DFT results

crystal & space group & functional & result \\
\hline
monoclinic Sn$_{5}$K$_{2}$Cl$_{12}$ & C2/m & r²SCAN+rVV10 & mean K Bader volume 19.7 Å³; mean Sn Bader volume 25.5 Å³; mean Cl Bader volume 31.5 Å³ \\
NaCaMgFeSi4O12 & C2 & r²SCAN+U & mean Na Bader volume 8.0 Å³; mean Ca Bader volume 11.5 Å³; mean Mg Bader volume 4.5 Å³; mean Fe Bader volume 7.6 Å³; mean Si Bader volume 2.8 Å³; mean O Bader volume 14.6 Å³ \\
MnRh5B2 & Immm & r²SCAN & mean Mn Bader volume 11.4 Å³; mean Rh Bader volume 14.9 Å³; mean B Bader volume 6.2 Å³ \\
rhombohedral V$_{4}$Mn$_{3}$GdO$_{12}$ & R-3 & r²SCAN+U & mean Gd Bader volume 13.7 Å³; mean Mn Bader volume 9.3 Å³; mean V Bader volume 7.4 Å³; mean O Bader volume 11.3 Å³ \\
cubic InZnPdNi & F-43m & r²SCAN & mean Ni Bader volume 13.5 Å³; mean Pd Bader volume 17.5 Å³; mean Zn Bader volume 12.3 Å³; mean In Bader volume 15.4 Å³ \\
La2Pd2O5 & P42/m & r²SCAN & mean La Bader volume 17.5 Å³; mean Pd Bader volume 16.1 Å³; mean O Bader volume 11.9 Å³ \\
Sc3Mg5 & Im-3m & r²SCAN & mean Sc Bader volume 19.1 Å³; mean Mg Bader volume 25.5 Å³ \\
hexagonal Zn$_{3}$Cu$_{13}$ & P-6m2 & r²SCAN & mean Cu Bader volume 11.8 Å³; mean Zn Bader volume 11.6 Å³ \\
triclinic Ga$_{2}$RaSiS$_{6}$ & P1 & r²SCAN & mean Ra Bader volume 31.8 Å³; mean Ga Bader volume 12.4 Å³; mean Si Bader volume 5.7 Å³; mean S Bader volume 29.2 Å³ \\
orthorhombic In$_{4}$Pd$_{2}$MgBa & Amm2 & r²SCAN & mean Ba Bader volume 25.1 Å³; mean Mg Bader volume 9.4 Å³; mean Pd Bader volume 25.5 Å³; mean In Bader volume 25.9 Å³ \\
rhombohedral VFr$_{3}$Br$_{6}$ & R-3c & r²SCAN+U+rVV10 & mean Fr Bader volume 43.2 Å³; mean V Bader volume 10.4 Å³; mean Br Bader volume 39.2 Å³ \\
tetragonal AuRb$_{4}$O$_{4}$ & I4/m & r²SCAN & mean Rb Bader volume 25.7 Å³; mean Au Bader volume 22.0 Å³; mean O Bader volume 16.2 Å³ \\
orthorhombic InCo$_{2}$Ti$_{2}$ & Cmmm & r²SCAN & mean Ti Bader volume 10.8 Å³; mean Co Bader volume 15.5 Å³; mean In Bader volume 24.7 Å³ \\
tetragonal AlNi$_{6}$Ge & P4/mmm & r²SCAN & mean Ni Bader volume 11.8 Å³; mean Al Bader volume 5.0 Å³; mean Ge Bader volume 12.3 Å³ \\
tetragonal Sn$_{3}$Sr$_{5}$ & I4/mcm & r²SCAN & mean Sr Bader volume 24.7 Å³; mean Sn Bader volume 60.4 Å³ \\
LiYW2O8 & P2/c & r²SCAN & mean Li Bader volume 3.4 Å³; mean Y Bader volume 12.4 Å³; mean W Bader volume 9.0 Å³; mean O Bader volume 14.0 Å³ \\
cubic Ni$_{6}$La$_{12}$Te & Im-3 & r²SCAN & mean La Bader volume 29.2 Å³; mean Ni Bader volume 23.3 Å³; mean Te Bader volume 47.1 Å³ \\
Sc3Se4 & Cmmm & r²SCAN & mean Sc Bader volume 10.9 Å³; mean Se Bader volume 31.6 Å³ \\
orthorhombic In$_{2}$AgMgSr & Imm2 & r²SCAN & mean Sr Bader volume 21.5 Å³; mean Mg Bader volume 8.9 Å³; mean Ag Bader volume 32.8 Å³; mean In Bader volume 34.2 Å³ \\
rhombohedral AgRaF$_{6}$ & R-3m & r²SCAN & mean Ag Bader volume 11.1 Å³; mean Ra Bader volume 26.1 Å³; mean F Bader volume 14.6 Å³ \\
monoclinic Zn$_{6}$Ti$_{3}$Mg & P2$_{1}$/m & r²SCAN & mean Mg Bader volume 5.8 Å³; mean Ti Bader volume 12.2 Å³; mean Zn Bader volume 18.5 Å³ \\
orthorhombic Ta$_{16}$Cu$_{9}$O$_{48}$ & Fmmm & r²SCAN+U & mean Cu Bader volume 9.7 Å³; mean Ta Bader volume 9.0 Å³; mean O Bader volume 12.9 Å³ \\
orthorhombic InIrSr$_{3}$ & Pmmn & r²SCAN & mean Sr Bader volume 25.8 Å³; mean Ir Bader volume 49.7 Å³; mean In Bader volume 51.5 Å³ \\
orthorhombic Rh$_{5}$Ba$_{2}$Si$_{4}$ & Fmmm & r²SCAN & mean Ba Bader volume 24.0 Å³; mean Rh Bader volume 20.4 Å³; mean Si Bader volume 14.3 Å³ \\